- Ge monovacancy in the vicinity of the Si0.75Ge0.25(001)/SiO2 interface with Si0.75Ge0.25 epitaxially strained to Si, 2.1 angstroms inside the Si0.75Ge0.25 from interface 1, at a site with 1 Ge and 3 Si bonds: r2SCAN meta-GGA (remark: one site in one model; one charge is only metastable; not converged with the cell's size; the same calculation in HSE06 missed its lab check) Fermi level position above the Si0.75Ge0.25 VBM where the stable charge state changes between +2 and +1 -0.45 eV
- O vacancy with added H near the interface of HfO2/SiO2 on Si0.75Ge0.25(001) strained to Si, in amorphous SiO2, 0.1 Å from interface 1, where SiO2 meets the top (001) surface of Si0.75Ge0.25: r2SCAN meta-GGA (remark: one site in one model; the same calculation in HSE06 missed its lab check) Fermi level position above the Si0.75Ge0.25 VBM where the stable charge state changes between +1 and -1 0.38 eV
- V_Si near the fully strained Si0.75Ge0.25/Si(001) heterointerface, 7.5 Å into the Si from interface 1, at a site bonded to 4 Si: TASK (remark: one site in one model; the same calculation in HSE06 missed its lab check) Fermi level position above the Si0.75Ge0.25 VBM where the stable charge state changes between 0 and -1 0.37 eV, Fermi level position above the Si0.75Ge0.25 VBM where the stable charge state changes between -1 and -2 0.43 eV